Calculated properties

YFe2Al10 (Cmcm, no. 63), dilute-limit Si incorporation
functional: DFT (r2SCAN)
remark: it replaces Al; with a chemical potential of -0.11 eV for the replaced atom
enthalpy of dissolution of the solute from its elemental form: -0.03 eV

purple plague (AuAl2) (Fm-3m, no. 225), dilute-limit Ba incorporation
functional: DFT (r2SCAN)
remark: it replaces Al; with a chemical potential of -0.63 eV for the replaced atom
enthalpy of dissolution of the solute from its elemental form: 2.60 eV

NiPtSi2 (P2_1/m, no. 11), dilute-limit Bi incorporation
functional: DFT (r2SCAN)
remark: it replaces Si; with a chemical potential of -0.37 eV for the replaced atom
enthalpy of dissolution of the solute from its elemental form: 2.03 eV

Co2FeSi (Fm-3m, no. 225), dilute-limit As incorporation
functional: DFT (r2SCAN)
remark: it replaces Si; with a chemical potential of -1.23 eV for the replaced atom
enthalpy of dissolution of the solute from its elemental form: 0.36 eV

epsilon-FeSi (P2_13, no. 198), dilute-limit P incorporation
functional: DFT (r2SCAN)
remark: it replaces Si; with a chemical potential of -0.4 eV for the replaced atom
enthalpy of dissolution of the solute from its elemental form: -0.31 eV

C15 TiCo2 (Fd-3m, no. 227), dilute-limit Mn incorporation
functional: DFT (r2SCAN)
remark: it replaces Ti; with a chemical potential of -0.82 eV for the replaced atom
enthalpy of dissolution of the solute from its elemental form: -0.85 eV

NiSi2 (Fm-3m), dilute C solute on Si's site
functional: DFT (r2SCAN)
remark: with a chemical potential of -0.1 eV for the replaced atom
enthalpy of dissolution of the solute from its elemental form: 3.74 eV

Ta3Ni20B6 (Fm-3m, no. 225), dilute point defect O_B
functional: DFT (r2SCAN)
remark: with a chemical potential of -1.15 eV for the replaced atom
enthalpy of dissolution of the solute from its elemental form: 0.32 eV